| Crystal | Space group | Case | Functional | Remark | Result |
|---|---|---|---|---|---|
| Al3B2P3As2 | R3m | - | DFT (PBEsol) | - | transverse speed of sound in a polycrystal 4.139 km/s; elastic Debye temperature 526.0 K |
| CdAlSiN3 | P2_1 | (100) biaxial strain, ε_∥ = +3%, ε_⊥ = 0 | HSE06 hybrid DFT | without LO-TO splitting | highest zone-center phonon 857 cm⁻¹ |
| BaIn2Ga2 | I4/mmm | - | DFT (PBEsol) | - | volume 25.1 Å³ per atom |
| BeHgPb2As4 | I-42m | - | HSEsol | - | computed band gap 0.00 eV |